Computed values

CsAgAu2Se2 (space group C2/m) by r2SCAN -> orientationally averaged effective hole mass (harmonic average) 0.490 mₑ
AlInS₂Se (space group Cmc2₁), -1.5% isotropic strain within the (010) plane by LMBJ (remark: doubtful) -> orientationally averaged effective hole mass (harmonic average) 1.135 mₑ